r2SCAN+rVV10 predicts that Be2CuGaSe4 in I-4 has a bulk modulus of 78 GPa.
r2SCAN gives the Fe3Ge2In (0001) surface in P6/mmm an E_vac − E_F of 5.00 eV.
HSE06 predicts that Ag8Ga7O16Rh in R-3m has a volumetric mass density of 7.32 g/cm3 and an energy relative to the most stable decomposition products of -5 meV per atom.
r2SCAN gives Fe13Zn3 in Amm2 an atomic volume of 12.1 A^3/atom.
r2SCAN predicts that Al3Y2 in Fdd2 has a formation enthalpy of -0.50 eV per atom.
r2SCAN+rVV10 gives ordered InSb0.5As0.5 in I-42d a formation enthalpy of -0.27 eV per atom.
r2SCAN+U predicts that Sr2GaMoO6 in I4/m has a theoretical lowest direct bandgap of 1.05 eV.
r2SCAN+U gives Mg3O6W in R-3 a volumetric mass density of 5.37 g/cm3 and an energy relative to the most stable decomposition products of 34 meV per atom.
a fit to the RPA's screening (on r2SCAN's bands) gives As4HgMgSn2 in I-4 a range-separation parameter μ of 1.14 Å⁻¹.
a search for surface states (r2SCAN+rVV10) predicts that Zn2Sn2Sb3P in C2 (remark: may differ on a face or cut of like energy) has a theoretical band gap narrowing due to unoccupied surface states of 0.00 eV, a theoretical extent of occupied surface states into the band gap of 0.00 eV and a theoretical energy range of the band gap covered by surface states of 0.00 eV.
PBEsol predicts that GaNb3 in P42/n has a volumetric mass density of 8.43 g/cm3, an energy relative to the most stable decomposition products of 93 meV per atom and an electronic density of states at the Fermi level N(E_F) of 0.90 per eV per atom.
r2SCAN+rVV10 gives V3MoO4(AsO4)4 in P2 an atomic volume of 11.6 A^3/atom.
r2SCAN gives CuRhSr2 in Amm2 a G of 19 GPa and an elastic modulus of 48 GPa.
r2SCAN predicts that Ca2Rh2Al in Immm has a G of 34 GPa and an elastic modulus of 89 GPa.
PBEsol predicts that the BaNi3Si2 (0001) surface in P63/mmc (no spin) has a surface energy per unit area of 0.96 J m⁻².
the study of adsorption in BEEF-vdW (on RPBE's structures) predicts that the Au2HgTh2 (201) surface in P4/mbm has a σ_BEEF-vdW(ΔE_ads(H)) of 0.12 eV, a standard deviation σ_BEEF of the binding energy of adsorbed CO of 0.27 eV and a σ_BEEF-vdW(ΔE_ads(H) − ΔE_ads(CO)) of 0.19 eV.